Compound  Space group  Case  Theory  Remark  Result
AgPdMn2As2(001)  #115  t_film = 13.0 Å  DFT (PBEsol)  not the ground state  magnetic moment 1.45 μB per atom
HfZrN2  #123  hydrogen incorporated on the nitrogen sublattice (H_N) (next to 2 Hf and 4 Zr), 1 of 16 replaced  DFT (r2SCAN)  -  lattice constant a 3.213 angstrom; cell length c 4.557 angstrom; average distance from the impurity site to the 6 nearest atoms 2.250 angstrom; per-atom volume change ΔV/V0 -0.082 %
HfPtSe4  #164  -  rev-vdW-DF2  -  electronic DOS in a window of about ±0.4 eV centered on the Fermi energy 0.144 states/eV per atom
CuSe2  Pnnm  -  optB88-vdW  -  electronic DOS in a window of about ±0.2 eV centered on the Fermi energy 0.489 states/eV per atom
Mg4SiGe3N8  #1  -  PBE+D3  -  CBM effective mass 0.28 m₀
SiH  #164  atomically thin sheet, 3-layer  rev-vdW-DF2  -  ionization energy 5.31 eV
Pb5S4Se  #166  -  PET-OMat-S (machine-learned potential)  -  lowest zone-centre optic mode frequency (negative when imaginary) 27.49 cm⁻¹
wurtzite zinc sulfide(10-10)  #186  t_film = 10.0 Å  DFT (PBE)  -  specific surface energy 0.37 J m-2
Nb2CAl  #166  phosphorus incorporated on the carbon sublattice (P_C), 1 of 7 replaced  DFT (LDA)  doubtful: it includes the strain energy of another functional's geometry  ΔE_sub 1.31 eV
1T-hafnium disulfide  #164  atomically thin sheet, 4-layer  optB88-vdW  -  ionization energy 6.71 eV
WVS3Se  P3m1  neutral Se vacancy, 24-atom cell  DFT (r2SCAN)  -  electronic DOS in a window of about ±0.4 eV centered on the Fermi energy 0.258 states/eV per atom; spin polarization P close to the Fermi level -37.95 %; total spin moment per cell 3.627 μ_B; maximum spin magnetic moment on a single atom 0.857 μ_B
TaTe4 (tantalum tetratelluride)  #124  (110) face, t_film = 14.1 Å  DFT (PBE)  -  mean nearest-neighbor separation 2.853 angstrom; slab thickness d between the centres of the outermost atoms 13.43 angstrom; smallest interatomic separation 2.768 angstrom